{"compound": "ZrSi2", "space_group": "Cmcm", "system": "calcium-on-silicon substitution, energetically preferred site among the inequivalent ones", "method": "PBEsol on r2SCAN geometries", "remark": "not checked against measurements", "dissolution energy of Ca with elemental bulk Ca and Si as reference states [eV]": 2.26}
{"compound": "ZrB2", "space_group": "P6/mmm", "system": "migration of the zinc interstitial", "method": "r²SCAN", "m_Zn, lowest-energy state [μB]": 0, "relaxation volume Ω_rel of the lowest-energy state [Å³]": 22.6, "shortest Zn–B interatomic distance in the most stable configuration [Å]": 2.02}